[DFT (PBEsol)] tetragonal Ag2BaSb2 [P4/nmm], (110) slab, 9.5 Å film: density of states within about 0.2 eV of the Fermi energy = 0.441 states/eV per atom
[DFT (PBEsol)] YScAs [P4/nmm], (101) surface, 3.6 Å film: density of states within about 0.2 eV of the Fermi energy = 1.519 states/eV per atom
[vdW-DF2] Ba4ZnO [Cmcm], (100) surface, 10.2 Å film: density of states within about 0.2 eV of the Fermi energy = 0.619 states/eV per atom
[r2SCAN meta-GGA] tetragonal Ni3WZn2 [P4/mmm], (110) slab, 7.5 Å film: density of states within about 0.2 eV of the Fermi energy = 0.655 states/eV per atom